Simulation summary

compound & method & remark & result \\
\hline
one H atom on free-standing single-layer 1H-MoS$_{2}$ bearing one top-face O-for-S substitution & HSE06-D3(BJ) on r2SCAN+rVV10 geometries & r2SCAN+rVV10 missed the one such barrier measured; partly strain, at r2SCAN+rVV10's lattice constant & energy relative to the free atom (at the transition state for passing through) 0.16 eV; energy relative to ½ H2 (at the transition state for passing through) 2.42 eV; energy relative to an adatom on the pristine sheet (at the transition state for passing through) 0.93 eV \\
one Br atom on free-standing graphene with a 21.8° tilt boundary of pentagons and heptagons & HSE06-D3(BJ) on r2SCAN+rVV10 geometries & r2SCAN+rVV10 missed the one such barrier measured; bonds of the sheet break open; partly strain, at r2SCAN+rVV10's lattice constant & energy relative to the free atom (at the transition state for passing through) 10.39 eV; energy relative to ½ Br2 (at the transition state for passing through) 11.54 eV; energy relative to an adatom on the pristine sheet (at the transition state for passing through) 10.97 eV \\